Simulation summary

## SiF2 on unpassivated C54-TiSi2(001), adsorbed without dissociation, 0.64/nm²
rev-vdW-DF2 results
remark: may include a relaxation of the slab itself; the thin slab distorts; the surface is metastable, as it has a lower form; a bond of the surface opens
shortest F(adsorbate)-Ti(surface) bond length: 2.15 angstrom